Computed values

Cu₄Sc₃Si₄ (No. 71) (r2SCAN-optimized geometry with lattice parameters a < b < c) was studied in PBEsol + Boltzmann transport with a constant relaxation time (remark: the same calculation in r2SCAN missed its lab check on Hall coefficients for a constant mean free path; a component's sign depends on the scattering that is assumed; so anisotropic that a polycrystal's value can lie far from the mean), where its ordinary low-field Hall coefficient R_H for B ∥ a at 295 K (negative for electrons) equals 5.65 ×10⁻¹⁰ m³/C, its ordinary Hall coefficient R_0 at 295 K in a weak field parallel to b (negative for electron-like carriers) equals -2.80 ×10⁻¹⁰ m³/C, its initial slope dρ_H/dB of the ordinary Hall resistivity at 295 K for B ∥ c (negative if electron-like) equals 10.3 ×10⁻¹⁰ m³/C and its direction-averaged initial slope dρ_H/dB of the ordinary Hall resistivity at 295 K (negative if electron-like) equals 4.39 ×10⁻¹⁰ m³/C.
the gas-phase reaction RuO4 + Si(OSiH3)3 → RuO3 + Si(O)(OSiH3)3 (second reactant: a molecular model of an E′ centre, which is a threefold Si with an unpaired electron; surface modeled: silica) was studied in ωB97X-D3(BJ), where its Ru–O interatomic distance for the bond that reacts in the first reactant equals 1.66 Å, its MBO of the reacting Ru–O bond in reactant 1 equals 1.58 and its Ru partial charge in the first reactant (Hirshfeld scheme) equals 1.07 e.
Within harmonic transition-state theory on rev-vdW-DF2, SiH₂F₂* ⟶ SiHF₂* + H* at the Si-terminated (011) facet of IrSi (lattice constants b < a < c) (remark: this method missed its lab check on barriers; the path may rise further; only an estimate, as no saddle converged; further bonds break past the saddle) is found to have a log10 of the forward rate coefficient in s⁻¹ at 200 °C of 11.1, a log10 of the forward rate coefficient in s⁻¹ at 300 °C of 11.2, a log10 of the forward rate coefficient in s⁻¹ at 400 °C of 11.3, a log10 of the backward rate constant in site⁻¹ s⁻¹ at 300 °C and unit coverages of -1.6 and a log10 of the reaction probability per incident gas molecule at 300 °C of -1.8.
Within DFT-LDA, rutile TiO₂ (single-domain (111)-oriented film, pseudomorphic on IrO₂, Cm symmetry, axes of the ideal rutile cell with a ≤ b, at 0 K and constant strain) (remark: the same calculation in r2SCAN+rVV10 missed its lab check; functionals disagree on whether it's polar; its symmetry isn't settled; r2SCAN+rVV10 missed a lab check of how strain shifts anatase's soft mode; undoped rutile TiO2 comes out much too soft) is found to have a through-thickness polarization induced by a 1 MV/cm field (polarity with the stronger response) of 19.29 μC cm⁻² and an energy-storage density W at 1 MV/cm normal to the film in the softer sense of 8.54 J/cm³.
A Ga atom (bonded to 4 O; 2.70 Å from the defect) at an O vacancy holding two H (charge 0; as two H on metals; the missing O was bonded to 2 Ga and 2 Zn; nearest metals Ga at 1.9 Å, Zn at 2.3 Å, Zn at 2.7 Å, Zn at 3.0 Å and Ga at 3.0 Å) in amorphous Ga-Zn-O with Ga:Zn = 1:1 was studied in r2SCAN meta-GGA (remark: not checked against measurements; a learned potential made the glass; with the core hole its sign may differ), where its initial-state Ga 1s core-level shift (CLS) from the mean Ga binding energy in the defect-free film equals 0.25 eV and its Ga 1s BE shift (initial state only, same atom, defective minus pristine) equals 0.12 eV.
Within transition-state theory on rev-vdW-DF2//r2SCAN+rVV10, the reaction [C6H5S]* + Ru(EtCp)2 → EtCp* + [C6H5S]Ru(EtCp) (Ru(EtCp)2 = bis(ethylcyclopentadienyl)ruthenium) at a full inhibitor layer of benzenethiol (bound by PhSH → C6H5S* + ½ H2; 5.4 per nm²), less one molecule per cell, on bare Cu(111) (1.48 nm² cell, gas at 10 Pa) (remark: not checked against measurements; a higher saddle may lie on the way; an inhibitor lifts off the surface, over an unknown barrier; from a constrained structure, not a true saddle; the separated products may be too high; with estimated vibrations) is found to have a log₁₀ of the net reaction rate per surface site (s⁻¹) at 150 °C, side reactions ignored of -33.8, a log₁₀ of the net reaction rate per surface site (s⁻¹) at 250 °C, side reactions ignored of -27.5 and a log₁₀ of the net reaction rate per surface site (s⁻¹) at 350 °C, side reactions ignored of -23.1.
Within r2SCAN+rVV10, an adsorbed antimony cluster of 5 atoms on the clean Ti-terminated TiN(111) surface (most stable configuration found, no reaction with the surface) (remark: this method missed its lab check; a larger cell may hold a lower, longer shape; the slab's magnetism may be an artefact) is found to have a binding energy per atom relative to isolated adatoms (positive = bound) of -0.06 eV, an average binding energy per atom of the supported cluster, free-atom reference (positive = bound) of 4.77 eV and an E_3 + E_2 − E_N (adsorbed clusters, N the total number of atoms) of -0.38 eV.
the dissociative (e,2e) reaction of gas-phase PdI leading to I⁺ and atomic Pd was studied in CCSD(T)//ωB97X-D3(BJ) (remark: not checked against measurements; includes a large, rough spin-orbit shift), where its thermochemical threshold E_th(0 K) equals 12.30 eV.
gaseous TaO(OMe)3 (name: trimethoxooxotantalum) was studied in B2GP-PLYP-D3(BJ)//ωB97X-D3(BJ) (remark: not checked against measurements), where its vertical ionisation energy (VIE) equals 10.14 eV and its adiabatic ionization energy (AIE) equals 9.42 eV.
Al(acac)I2 on the Al/Rh-terminated RhAl(110) surface (acac: acetylacetonate) was studied in RPBE//rev-vdW-DF2 (remark: the same calculation in rev-vdW-DF2 missed its lab check; an adsorbate has partly split; some starts fell apart, so it may be short-lived), where its binding energy to the surface (negative if bound) equals -1.47 eV and its formation energy referenced to solid Al and gas-phase CH₄, H₂O, HI and H₂ equals 1.05 eV.
An ordered alloy with Si substituting for 1 of 8 N atoms in aluminum nitride (No. 186) (WZ structure, P3m1 Al₈N₇Si cell, charge state q = 0) was studied in RPBE, where its average lattice parameter a referred to the host unit cell equals 3.245 Å and its average c-axis length normalized to the host unit cell equals 5.274 Å.
The reaction C6H12BO3* + H* → C6H13BO3 at a full inhibitor layer of pinacolborane (bound by HBpin + H* → BC6H12O2* + H2; 3.3 per nm²) on a-HfO₂ slab with 6.7 surface OH per nm² (1.19 nm² supercell) was studied in transition-state theory on optB88-vdW//r2SCAN+rVV10 (remark: r2SCAN+rVV10 missed its lab check on layers' densities and losses; one patch of a glass that a learned potential made; the loss may only thin the layer), where its log₁₀ of the net reaction rate per surface site (s⁻¹) at 150 °C, side reactions ignored equals -8.7, its log₁₀ of the net reaction rate per surface site (s⁻¹) at 250 °C, side reactions ignored equals -3.5, its log₁₀ of the net reaction rate per surface site (s⁻¹) at 350 °C, side reactions ignored equals -0.1 and its log₁₀ of the net reaction rate per surface site (s⁻¹) at 450 °C, side reactions ignored equals 2.4.
Within ωB97M-V/SMD//B3LYP-D4, the aqueous cleavage of the Si-Si bond of SiF2-Si on an edge of a ten-atom cage cut from silicon and capped with H, as on a (100) face (a cluster model of silicon) by water (3 further explicit waters, in pure water, associative path) (remark: this method missed its lab check) is found to have a Gibbs energy ΔG of the post-reactive complex relative to the reactants at infinite separation (25 °C) of -80.5 kJ mol⁻¹.
An H atom (of a hydroxyl; nearest O at 0.980 and 2.08 Å; its O has In at 2.22 Å (which has 5 O), In at 2.27 Å (5 O), In at 2.33 Å (5 O)) at an O vacancy holding two H (charge +2; as one H on metal and a hydroxyl; the missing O was bonded to 2 In, 1 Ga and 1 Zn; nearest metals Ga at 1.9 Å, In at 2.2 Å, In at 2.6 Å, Zn at 2.6 Å and Zn at 3.5 Å) in amorphous InGaZnO4 of low density (4.75 g/cm³) was studied in r2SCAN meta-GGA (remark: such values missed their lab check, which had only other elements; a learned potential made the glass), where its nuclear quadrupole coupling constant C_Q of ²H equals 0.256 MHz and its η (EFG) equals 0.07.
a substrate-free Hf₀.₅Zr₀.₅O₂ film with a thickness of 2 cation layers, cut parallel to the (010) plane of the polar Pca21 crystal (2 H₂O adsorbed for every 27 Å² of each face, alternately stacked Hf and Zr planes, polar direction parallel to c) was studied in r2SCAN+rVV10 (remark: not checked against measurements), where its d_1,2 (cation layers numbered from the surface, mean of both surfaces) equals 2.314 Å.
Within ωB97M-V without VV10//ωB97X-D3(BJ), gaseous O2CH (name: the neutral radical of the formato ligand) (remark: not checked against measurements) is found to have a mean electronic polarisability at zero frequency of 3.48 Å^3.
the reaction CH2CO* → CH2C* + O* on W(110) was studied in rev-vdW-DF2 (remark: not checked against measurements), where its energy of reaction with all species adsorbed separately equals -1.66 eV.
The ligand transfer F* + SiHCl(CH3)2 → Cl* + SiHF(CH3)2, which hands Cl to a top Al atom (originally bonded to 5 F) on 5-fold site of α-AlF₃(011̄2) (1.92 nm² surface cell) was studied in ωB97M-V//r2SCAN+rVV10 (remark: not checked against measurements), where its E_ads before reaction (negative = bound) equals -1.10 eV and its energy of the adsorbed products relative to the separated reactants, before desorption equals -0.97 eV.
The Liᵢ defect in cubic diamond (carbon) was studied in r2SCAN with HSE06 band edges (remark: the carriers may be the host's own; a lower state may be missing; a further charge may be stable), where its highest stable charge state equals 1 e and its minimum stable charge state equals 0.00 e.
The etch step (*Si)SiF3 → *SiF + SiF2(g) (SiF2 leaving; once the site has reacted with 2 F2) on Si(100)-(2×1):F with one F on each dimer atom (1.18 nm² surface cell) was studied in r2SCAN+rVV10 (remark: this method missed its lab check on barriers), where its activation barrier equals 2.24 eV, its backward barrier from the adsorbed product state equals 0.09 eV and its overall energy barrier, desorption included (largest energy rise from any state to any later state) equals 2.53 eV.
Within r2SCAN meta-GGA, an O atom (bonded to 1 In, 1 Ga and 1 Zn; 3.80 Å from the defect) at an O vacancy (charge 0; the missing O was bonded to 2 In, 1 Ga and 1 Zn; nearest metals Zn at 1.8 Å, In at 1.8 Å, Ga at 2.3 Å, In at 2.6 Å and Zn at 3.3 Å) in amorphous In-Ga-Zn oxide (In:Ga:Zn = 1:3:6) (remark: not checked against measurements; a learned potential made the glass; it may ionize in a larger cell; with the core hole its sign may differ) is found to have an initial-state O 1s core-level shift (CLS) from the mean O binding energy in the defect-free film of -0.42 eV and an O 1s BE shift (initial state only, same atom, defective minus pristine) of -0.12 eV.
Within ωB97M-V//r2SCAN+rVV10, the reaction O-H* + RuCp2 → O-Ru(C5H5)* + CpH (RuCp2 = bis(cyclopentadienyl)ruthenium) on amorphous Al2O3 with 7.2 OH per nm² (1.11 nm² cell) (remark: r2SCAN+rVV10 missed its lab check on barriers; one patch of a glass that a learned potential made; the slab has a lower form) is found to have an E_TS − E_IS, with the adsorbed state as initial state (IS) of 2.37 eV and a ΔE‡ relative to the separated reactants of 1.41 eV.
Within DFT-LDA, polar Pca2₁ HfO₂ containing Sm on 12.5% of cation sites together with compensating O-site vacancies on 3.12% of O sites (zero external stress, random alloy modelled by one Hf₂₈Sm₄O₆₂ SQS) (remark: not checked against measurements) is found to have an a lattice parameter of 5.205 Å, a lattice constant b of 5.030 Å and a c-axis lattice parameter of 5.079 Å.
Within HSE06 on r2SCAN geometries, a Ga atom (bonded to 4 O; 3.28 Å from the defect) at interstitial H (charge +1; as a hydroxyl; nearest metals Ga at 2.4 Å, Ga at 2.5 Å, Ga at 2.7 Å, Ga at 3.1 Å and Ga at 3.3 Å) in amorphous Ga2O3 (remark: such values missed their lab check; a learned potential made the glass; includes a lasting rearrangement of the glass) is found to have a ⁷¹Ga C_Q of -16.9 MHz.
wz-Ga₀.₇₅Sc₀.₂₅N with a cation-site Gd concentration of 16.7% (zero pressure, single Ga₂₈Sc₁₂Gd₈N₄₈ SQS realization, uniform (no nucleation or domain walls) switching through the layered hexagonal structure) was studied in HSE06 on r2SCAN+rVV10 geometries (remark: not checked against measurements), where its energy barrier to polarisation reversal, ΔE_b equals 187.9 meV per formula unit.
Within HSE06 hybrid DFT, the N interstitial embedded within the layer of free-standing monolayer MoSi₂N₄ (remark: the same atoms are lower as another defect; not checked against measurements) is found to have a binding energy of the free neutral atom to the sheet (positive if bound) of -1.27 eV.
Zr_W + H adatom pair in a suspended 2H-WSe₂ monolayer was studied in dielectric-dependent range-separated hybrid r2SCAN (remark: a charge is only barely stable), where its stable charge state at midgap Fermi level equals -1 e, its most positive stable charge state equals 1 e and its lowest stable charge state equals -1 e.
Within PBE0-D3(BJ)//ωB97X-D3(BJ), the gas-phase dissociative electron attachment e⁻ + Al(acac)2 → Al(acac)⁻ + acac (acac: acetylacetonato) (remark: not checked against measurements) is found to have a thermochemical threshold E_th(0 K) of 4.04 eV.
H at an interstitial site in amorphous In-Zn oxide (In:Zn = 1:2 at. ratio) (E_F at CBM, ½H₂ as reference state, 156-atom structure no. 7) was studied in HISS (remark: a learned potential made the glass; not checked against measurements), where its formation energy at the energetically preferred site for net charge -1, taking only the hydride form for the -1 state equals 0.34 eV.
Within a collision-limit estimate on PBE0-D3(BJ), the gas-phase reaction BiCl3 → BiCl2 + Cl (remark: not checked against measurements) is found to have a common logarithm of an upper bound on the high-pressure-limit rate constant in s⁻¹ at 200 °C of -16.2, a common logarithm of an upper bound on the high-pressure-limit rate constant in s⁻¹ at 300 °C of -10.4 and a common logarithm of an upper bound on the high-pressure-limit rate constant in s⁻¹ at 400 °C of -6.3.
a bilayer of α-In2Se3-type Ga2Se3 (fourfold side down) sliding from AbBcA BcCaB to AbBcA CaAbC stacking (stacking order: bottom → top, anions: uppercase) was studied in r2SCAN+rVV10 (remark: not checked against measurements; rough, as the fitted sliding curve is poor; the shear stress is rough), where its peak interlayer shear stress (out of AbBcA BcCaB stacking) equals 323 MPa.
Within rev-vdW-DF2//r2SCAN+rVV10, the reaction MoO2Cl2 → MoO2Cl* + Cl* at a full inhibitor layer of ethanol (bound by EtOH → C2H5O* + H*; 5.1 per nm²) on bare C54-TiSi2(001) (1.57 nm² cell) (remark: not checked against measurements; from a constrained structure, not a true saddle; the slab has a lower form; the top may be a constrained point on the way into the layer) is found to have a ΔE‡ relative to the separated reactants of -0.11 eV.